Calculated properties

crystal  case  theory  remark  energy of substitutional N relative to the lowest-energy N configuration there [eV]  energy penalty for interstitial occupancy by N relative to its most stable state there [eV]
N diffusion along the coincidence interface of Mo(110) with Ru(0001)  matched at 15:16 surface cells, rotated by 24.7°, Ru strained by 3% and 0.9%  DFT (r2SCAN)  this method missed its lab check; an idealized interface  0.91  0.00
N diffusion in bulk fcc Cu  -  DFT-PBEsol  the same calculation in r2SCAN missed its lab check  0.87  0.00